Computed values

the reaction CH2C(C)C(C)CHO* → CH2C(C)C(C)CO* + H* on Ru(0001) was studied in harmonic transition-state theory on RPBE//rev-vdW-DF2, where its log10 of the forward rate constant in s⁻¹ (200 °C) equals 9.0, its log10 of the forward rate constant in s⁻¹ (300 °C) equals 9.9, its log10 of the forward rate constant in s⁻¹ (400 °C) equals 10.5 and its log10 of the backward rate constant in s⁻¹ (300 °C, per site at unit coverages) equals 7.7. Within harmonic transition-state theory on rev-vdW-DF2, loss of one H atom from adsorbed SiHOCH3 to the surface, forming SiOCH3* and H*, on Si-terminated NbSi2(10-12) (remark: this method missed its lab check on barriers; the surface itself rearranges) is found to have a log10 of the forward rate constant in s⁻¹ (200 °C) of 12.8, a log10 of the forward rate constant in s⁻¹ (300 °C) of 12.9 and a log10 of the forward rate constant in s⁻¹ (400 °C) of 12.9. Within harmonic transition-state theory on rev-vdW-DF2, the reaction PH2* → PH* + H* on Ni-terminated δ-Ni2Si(100) (axes b < a < c) (remark: this method missed its lab check on barriers) is found to have a log10 of the forward rate constant in s⁻¹ (200 °C) of 9.7, a log10 of the forward rate constant in s⁻¹ (300 °C) of 10.3, a log10 of the forward rate constant in s⁻¹ (400 °C) of 10.7 and a log10 of the backward rate constant in s⁻¹ (300 °C, per site at unit coverages) of 10.7. Within harmonic transition-state theory on RPBE//rev-vdW-DF2, the reaction H2O* + O* → 2 OH* on Si-terminated hexagonal MoSi2(10-11) is found to have a log10 of the forward rate constant in s⁻¹ (200 °C, per site at unit coverages) of 10.0, a log10 of the forward rate constant in s⁻¹ (300 °C, per site at unit coverages) of 10.4, a log10 of the forward rate constant in s⁻¹ (400 °C, per site at unit coverages) of 10.6 and a log10 of the backward rate constant in s⁻¹ (300 °C, per site at unit coverages) of 5.3. the reaction AlH(CH3)2* → AlH(CH3)* + CH3* on Al-terminated Al3Ti(110) was studied in harmonic transition-state theory on rev-vdW-DF2 (remark: this method missed its lab check on barriers; no saddle was found on the path), where its log10 of the forward rate constant in s⁻¹ (200 °C) equals 12.8, its log10 of the forward rate constant in s⁻¹ (300 °C) equals 12.9, its log10 of the forward rate constant in s⁻¹ (400 °C) equals 13.0, its log10 of the backward rate constant in s⁻¹ (300 °C, per site at unit coverages) equals 12.0 and its log10 of the reaction probability per collision from the gas (300 °C) equals 0.0. Within harmonic transition-state theory on rev-vdW-DF2, SiF2CH3_ad → SiFCH3_ad + F_ad on TiSi2(021) (C49 phase, Si termination, axes b > c > a) (remark: this method missed its lab check on barriers) is found to have a log10 of the forward rate constant in s⁻¹ (200 °C) of 4.6, a log10 of the forward rate constant in s⁻¹ (300 °C) of 6.0, a log10 of the forward rate constant in s⁻¹ (400 °C) of 6.9 and a log10 of the backward rate constant in s⁻¹ (300 °C, per site at unit coverages) of 7.3. Within harmonic transition-state theory on optB88-vdW//rev-vdW-DF2, dissociation of adsorbed WO2Cl into WOCl* and O* on Si-terminated t-WSi2(112) (tetragonal) (remark: the same calculation in rev-vdW-DF2 missed its lab check on barriers; the saddle has no imaginary mode on a rigid slab) is found to have a log10 of the forward rate constant in s⁻¹ (200 °C) of 1.2, a log10 of the forward rate constant in s⁻¹ (300 °C) of 3.3 and a log10 of the forward rate constant in s⁻¹ (400 °C) of 4.7. the elementary step cyclo[C(CH2CH3)CH2CH2CHCHCH]* → cyclo[C(CH2CH3)CH2CHCHCHCH]* + H* on the Mo(110) surface was studied in harmonic transition-state theory on RPBE//rev-vdW-DF2, where its log10 of the forward rate constant in s⁻¹ (200 °C) equals 11.9, its log10 of the forward rate constant in s⁻¹ (300 °C) equals 12.1, its log10 of the forward rate constant in s⁻¹ (400 °C) equals 12.3, its log10 of the backward rate constant in s⁻¹ (300 °C, per site at unit coverages) equals 6.3 and its log10 of the reaction probability per collision from the gas (300 °C) equals -0.6. the splitting of surface-bound Rh(CH3C(O)CC(CH3)O)(CO)2 into Rh(CO)2 and CH3C(O)CC(CH3)O adsorbates on the aluminum/rhodium-terminated (110) face of RhAl was studied in harmonic transition-state theory on rev-vdW-DF2 (remark: this method missed its lab check on barriers), where its log10 of the forward rate constant in s⁻¹ (200 °C) equals 11.6, its log10 of the forward rate constant in s⁻¹ (300 °C) equals 11.7, its log10 of the forward rate constant in s⁻¹ (400 °C) equals 11.8 and its log10 of the backward rate constant in s⁻¹ (300 °C, per site at unit coverages) equals 6.5. SiCl2F* → SiCl2* + F* on Ru/Si-terminated RuSi(110) with the CsCl structure was studied in harmonic transition-state theory on RPBE//rev-vdW-DF2, where its log10 of the forward rate constant in s⁻¹ (200 °C) equals 0.8, its log10 of the forward rate constant in s⁻¹ (300 °C) equals 2.8, its log10 of the forward rate constant in s⁻¹ (400 °C) equals 4.3 and its log10 of the backward rate constant in s⁻¹ (300 °C, per site at unit coverages) equals 7.3. Within harmonic transition-state theory on optB88-vdW//rev-vdW-DF2, the elementary step CH3C(CH)N* + * → CH3CN* + CH* on Ni(111) (remark: the same calculation in rev-vdW-DF2 missed its lab check on barriers) is found to have a log10 of the forward rate constant in s⁻¹ (200 °C) of 3.9, a log10 of the forward rate constant in s⁻¹ (300 °C) of 5.6, a log10 of the forward rate constant in s⁻¹ (400 °C) of 6.8 and a log10 of the backward rate constant in s⁻¹ (300 °C, per site at unit coverages) of 3.9. the reaction Mo(N(CH3)2)* + H* → Mo* + HN(CH3)2* on Mo/N-terminated β-Mo2N(001) was studied in harmonic transition-state theory on r2SCAN+rVV10//rev-vdW-DF2 (remark: the same calculation in rev-vdW-DF2 missed its lab check on barriers; the saddle is only one stage's, and another may be higher; DFT didn't follow the whole path), where its log10 of the forward rate constant in s⁻¹ (200 °C, per site at unit coverages) equals -2.0, its log10 of the forward rate constant in s⁻¹ (300 °C, per site at unit coverages) equals 0.8, its log10 of the forward rate constant in s⁻¹ (400 °C, per site at unit coverages) equals 2.8 and its log10 of the backward rate constant in s⁻¹ (300 °C, per site at unit coverages) equals 8.1.